Computed values

- In₂BNP₂ (P3m1, trigonal): optB88-vdW average DOS within approximately ±0.4 eV of the Fermi level 0.096 states/eV per atom
- ordered Hf₂Ge₀.₅Si₀.₅ (I422, tetragonal): PET-OMat-S (machine-learned potential) lowest zone-center optical phonon frequency (negative if imaginary) 96.33 cm⁻¹
- CaLaNi4In2 (Pmm2), neutral Ni-on-Ca antisite, 32-atom cell: HSE12 average DOS within approximately ±0.4 eV of the Fermi level 0.449 states/eV per atom
- NaTiIrSn (F-43m, cubic): r²SCAN cell volume per atom 16.7 A^3/atom
- Sr₂OPo (P4/nmm, tetragonal): rev-vdW-DF2 CBM effective mass 0.33 m0
- Ti₃SiO (Cmcm, orthorhombic): HSE (remark: doubtful: it includes the strain energy of another functional's geometry) formation energy per atom -1.56 eV atom⁻¹
- AlB₃As₄ (R3m, rhombohedral): GGA-PBEsol average DOS within approximately ±0.2 eV of the Fermi level 0.086 states/eV per atom
- Sc₃Cu₄Sn₂ (P31m, trigonal), neutral vacancy on the scandium sublattice, supercell of 27 atoms: OFR2 average DOS within approximately ±0.4 eV of the Fermi level 0.601 states/eV per atom
- SiO₂ (P1, triclinic), palladium atom occupying a silicon lattice site (site 2 of 4), site fraction 1/8: GGA-PBEsol substitution energy E_sub 10.45 eV
- PtNi5Al6 (Pmmm), neutral Pt-on-Al antisite (next to 6 Al and 8 Ni), 24-atom cell: optB86b-vdW average DOS within approximately ±0.4 eV of the Fermi level 0.473 states/eV per atom
- La₇Bi₂SbN₂ (I4/mmm, tetragonal), neutral vacancy on the lanthanum sublattice (site 3 of 3), supercell size: 24 atoms, reference: pure elements: MACE-MPA-0 (machine-learned potential) energy of formation 1.11 eV
- Ti2TaNbC4 (P4mm), Sc substituting for Ti (site 1 of 2), 1 in 8: GGA-PBEsol substitution energy E_sub 0.56 eV
- CaC₁₂ (P6/mmm, hexagonal), 2D sheet, 2-layer stack: vdW-DF-C09 cleaving energy 0.74 J m⁻²
- Y2ScCu3 (P4/mmm), (101) surface, 12.7 Å film: GGA-PBEsol surface energy σ 1.59 J m⁻²
- TiMoC (R3m), S substituting for C (site 2 of 2), 1 in 8: MACE-MPA-0 (machine-learned potential) substitution energy E_sub 0.75 eV
- Rb4PtAs2 (R-3m), (11-20) surface, 8.7 Å film: GGA-PBEsol surface energy σ 0.28 J m⁻²